First-principles data

formula, space group, case, functional, remark, result
orthorhombic WCa₂SrN₄, "Pbca, #61", -, DFT (r2SCAN), -, "rms displacement of Sr along the a axis at 298 K 0.110 angstrom; RMS atomic displacement (Sr, b axis, 298 K) 0.087 angstrom; root-mean-square displacement of strontium along the c axis at 298 K 0.088 angstrom; rms displacement of Ca along the a axis at 298 K 0.081 angstrom; RMS atomic displacement (Ca, b axis, 298 K) 0.087 angstrom; root-mean-square displacement of calcium along the c axis at 298 K 0.087 angstrom"
TaSbO4, Pnna, holes, r2SCAN+SOC, -, "Seebeck coefficient (1e+18 cm⁻³ doping, 900 K) 798 uV/K; Seebeck coefficient (1e+19 cm⁻³ doping, 900 K) 600 uV/K; Seebeck coefficient (1e+20 cm⁻³ doping, 900 K) 401 uV/K; Seebeck coefficient (1e+21 cm⁻³ doping, 900 K) 203 uV/K"
AuAlS2, P63/mmc, electrons, HSE06+SOC, -, "Seebeck coefficient (1e+18 cm⁻³ doping, 300 K) -435 uV/K; Seebeck coefficient (1e+19 cm⁻³ doping, 300 K) -242 uV/K; Seebeck coefficient (1e+20 cm⁻³ doping, 300 K) -84 uV/K"
monoclinic Zn₂Ba₂P₂O, "C2/m, #12", p-type conduction, HSE06+SOC, -, "Seebeck coefficient (1e+18 cm⁻³ doping, 300 K) 519 uV/K; Seebeck coefficient (1e+19 cm⁻³ doping, 300 K) 332 uV/K; Seebeck coefficient (1e+20 cm⁻³ doping, 300 K) 198 uV/K; Seebeck coefficient (1e+21 cm⁻³ doping, 300 K) 74 uV/K"
monoclinic CuC₄ONH₇Cl, "C2/m, #12", electron carriers, HSE06+SOC, -, "Seebeck coefficient (1e+18 cm⁻³ doping, 300 K) -662 uV/K; Seebeck coefficient (1e+19 cm⁻³ doping, 300 K) -464 uV/K; Seebeck coefficient (1e+20 cm⁻³ doping, 300 K) -270 uV/K; Seebeck coefficient (1e+21 cm⁻³ doping, 300 K) -102 uV/K"
orthorhombic ordered Mg₀.₂₅Cd₀.₇₅Te, "Amm2, #38", p-type conduction, r2SCAN+SOC, -, "Seebeck coefficient (1e+18 cm⁻³ doping, 600 K) 583 uV/K; Seebeck coefficient (1e+19 cm⁻³ doping, 600 K) 386 uV/K; Seebeck coefficient (1e+20 cm⁻³ doping, 600 K) 199 uV/K; Seebeck coefficient (1e+21 cm⁻³ doping, 600 K) 64 uV/K"
tetragonal Al₂Ca₃O₆, "I4/mmm, #139", electron carriers, r2SCAN+SOC, -, "Seebeck coefficient (1e+18 cm⁻³ doping, 300 K) -495 uV/K; Seebeck coefficient (1e+19 cm⁻³ doping, 300 K) -306 uV/K; Seebeck coefficient (1e+20 cm⁻³ doping, 300 K) -162 uV/K; Seebeck coefficient (1e+21 cm⁻³ doping, 300 K) -46 uV/K"
CaGa2P2, P63/mmc, at 600 K, DFT (r2SCAN), -, frequency ω at which the normalized cumulative κL reaches 50% 76 cm^-1; frequency ω at which the normalized cumulative κL reaches 90% 171 cm^-1
orthorhombic NH₄VO₃, "Pbcm, #57", -, r2SCAN+rVV10, -, cell volume per atom 9 A^3/atom
GaAlSbAs, R3m, at 300 K, r2SCAN+rVV10, -, phonon thermal conductivity in the a direction inside one 100 nm grain 12 W/mK; grain-interior phonon thermal conductivity parallel to b at 100 nm grain size 12 W/mK; κL along c in a single 100 nm grain 10 W/mK
tetragonal GaAgS₂, -, p-type conduction, HSE06+SOC, -, "Seebeck coefficient (1e+18 cm⁻³ doping, 900 K) 761 uV/K; Seebeck coefficient (1e+19 cm⁻³ doping, 900 K) 563 uV/K; Seebeck coefficient (1e+20 cm⁻³ doping, 900 K) 367 uV/K; Seebeck coefficient (1e+21 cm⁻³ doping, 900 K) 184 uV/K"
CuAlS2, P-4m2, at 600 K, DFT (r2SCAN), -, a-axis lattice thermal conductivity 5.2 W/mK; lattice thermal conductivity κl in the b direction 5.2 W/mK; κL along c 3.6 W/mK
triclinic Bi₄Ba₈O₁₇, "P1, #1", p-type conduction, r2SCAN+SOC, "The undoped crystal's own electrons and holes change the coefficient by 10 μV/K or more up to 10¹⁸ per cm³ at 900 K, and the second set's often at heavier doping and lower temperature too. Those values hang on the gap, and on giving electrons and holes the same relaxation time. r2SCAN usually makes a gap too narrow. HSE06 gives these bands a gap of 1.60 eV", "Seebeck coefficient (1e+18 cm⁻³ doping, 600 K) 554 uV/K; Seebeck coefficient (1e+19 cm⁻³ doping, 600 K) 355 uV/K; Seebeck coefficient (1e+20 cm⁻³ doping, 600 K) 158 uV/K; Seebeck coefficient (1e+21 cm⁻³ doping, 600 K) 8 uV/K"
monoclinic SnCuYS₃, "P2₁/m, #11", -, DFT (r2SCAN), -, Fröhlich effective mass for holes 0.90 m0; Fröhlich-model mass m* of conduction electrons 1.0 m0
monoclinic KSe₃, "C2, #5", -, r2SCAN+SOC, "The undoped crystal's own electrons and holes change the coefficient by 10 μV/K or more up to 10¹⁸ per cm³ at 600 K and up to 10¹⁹ at 900 K, and the second set's often at heavier doping and lower temperature too. Those values, of which some even have their sign reversed, hang on the gap, and on giving electrons and holes the same relaxation time. r2SCAN usually makes a gap too narrow. HSE06 gives these bands a gap of 1.12 eV", "Seebeck coefficient along the most conductive principal axis at 300 K without doping -323 uV/K; Seebeck coefficient along the most conductive principal axis at 600 K without doping -292 uV/K; Seebeck coefficient along the most conductive principal axis at 900 K without doping -246 uV/K; Seebeck coefficient α without doping (second most conductive axis, T = 300 K) -290 uV/K; Seebeck coefficient α without doping (second most conductive axis, T = 600 K) -54 uV/K; Seebeck coefficient α without doping (second most conductive axis, T = 900 K) 188 uV/K"
monoclinic Na₂CO₃, -, p-type conduction, r2SCAN+SOC, -, "Seebeck coefficient (1e+18 cm⁻³ doping, 600 K) 775 uV/K; Seebeck coefficient (1e+19 cm⁻³ doping, 600 K) 576 uV/K; Seebeck coefficient (1e+20 cm⁻³ doping, 600 K) 379 uV/K; Seebeck coefficient (1e+21 cm⁻³ doping, 600 K) 188 uV/K"
monoclinic TaCl₄, "C2/m, #12", -, r2SCAN+rVV10, -, Ta RMS displacement per axis at 298 K 0.121 angstrom; Cl RMS displacement per axis at 298 K 0.147 angstrom
wadeite-type TiRb₂Si₃O₉, -, -, DFT (r2SCAN), -, mean onsite force constant of the rubidium atoms 39 N/m; mean onsite force constant of the titanium atoms 364 N/m; mean onsite force constant of the silicon atoms 738 N/m; mean onsite force constant of the oxygen atoms 323 N/m
rhombohedral K₂Ca₂C₃O₉, "R3, #146", -, DFT (r2SCAN), -, ε(0) 8
cubic ordered Mg₀.₇₅Hg₀.₂₅Te, "P4̄3m, #215", p-type conduction, HSE06+SOC, -, (S²σ/τ)_max at T = 300 K 7.4 ×10¹⁰ W/(m K² s); (S²σ/τ)_max at T = 600 K 22 ×10¹⁰ W/(m K² s); (S²σ/τ)_max at T = 900 K 40 ×10¹⁰ W/(m K² s)
monoclinic Cu₂SiSe₃, "Cc, #9", at 300 K, DFT (r2SCAN), -, median mean free path Λ of thermal energy carriers 140 nm; thermal-conductivity-weighted median phonon group velocity 2.3 km s⁻¹; median relaxation time of heat-carrying phonons 54 ps
orthorhombic InLaSe₂, "Amm2, #38", p-type conduction, HSE06+SOC, -, largest ratio of power factor to scattering time at 300 K with a thermopower of at least 100 μV/K in magnitude 3.1 ×10¹⁰ W/(m K² s); largest ratio of power factor to scattering time at 600 K with a thermopower of at least 100 μV/K in magnitude 13 ×10¹⁰ W/(m K² s); largest ratio of power factor to scattering time at 900 K with a thermopower of at least 100 μV/K in magnitude 37 ×10¹⁰ W/(m K² s)
triclinic Co₃Fe₄P₆O₂₄, "P1̄, #2", -, r2SCAN+U, without LO-TO splitting, highest phonon wavenumber at q = 0 (without LO–TO splitting) 1204 cm^-1
cubic CoSbS, "P2₁3, #198", -, DFT (r2SCAN), signs depend on the cell's orientation, Pockels coefficient r41 0.58 pm/V
rhombohedral Sc₂Rb₃Cl₉, "R3̄c, #167", -, r2SCAN+rVV10, -, specific heat cv at 298 K 0.495 J g⁻¹ K⁻¹
Mg3Te2Se, Cc, -, r2SCAN and r2SCAN+rVV10, signs depend on the cell's orientation, Pockels coefficient r23 -0.45 pm/V; Pockels coefficient r13 -0.43 pm/V; Pockels coefficient r31 0.01 pm/V; Pockels coefficient r53 0.01 pm/V
monoclinic Ta₃GdO₉, "C2/m, #12", -, DFT (r2SCAN), without LO-TO splitting, highest phonon wavenumber at q = 0 (without LO–TO splitting) 921 cm^-1
Ruddlesden–Popper Ti₂Nd₂O₅S₂, -, p-type conduction, r2SCAN+SOC, "The undoped crystal's own electrons and holes change the coefficient by 10 μV/K or more up to 10¹⁸ per cm³ at 900 K, and the second set's often at heavier doping and lower temperature too. Those values hang on the gap, and on giving electrons and holes the same relaxation time. r2SCAN usually makes a gap too narrow. In the DFT code and without spin-orbit coupling, HSE06 gives these bands a gap of 2.02 eV", (S²σ/τ)_max at T = 300 K 4.5 ×10¹⁰ W/(m K² s); (S²σ/τ)_max at T = 600 K 16 ×10¹⁰ W/(m K² s); (S²σ/τ)_max at T = 900 K 34 ×10¹⁰ W/(m K² s)
cubic Zn₃Ti₃N, "Fd3̄m, #227", -, DFT (r2SCAN), -, maximum phonon frequency 546 cm^-1; first moment of the normalized phonon density of states 244 cm^-1; Debye temperature from the first moment of the phonon density of states 468 K; largest frequency gap in the phonon band structure 166 cm^-1; vibrational zero-point energy 45.4 meV atom⁻¹; specific heat cv at 298 K 0.433 J g⁻¹ K⁻¹
olivine Fe₂GeS₄, -, -, hybrid DFT (HSE06), -, electronic contribution to the dielectric constant 6.91; refractive index 2.63; birefringence 0.187; reflectivity below the band gap 0.201; clamped-ion polarisability 20.7 Å³ per formula unit
monoclinic ZnCa₅O₆, "C2/m, #12", -, DFT (r2SCAN), -, energy above the convex hull 58 meV atom⁻¹; E_coh per atom 5.31 eV atom⁻¹; density ρ 3.83 g/cm3
cubic IrRbCs₂Cl₆, "Fm3̄m, #225", -, r2SCAN+rVV10, -, maximum phonon frequency 351 cm^-1; first moment of the normalized phonon density of states 137 cm^-1; Debye temperature from the first moment of the phonon density of states 264 K; largest frequency gap in the phonon band structure 137 cm^-1; vibrational zero-point energy 25.6 meV atom⁻¹; specific heat cv at 298 K 0.312 J g⁻¹ K⁻¹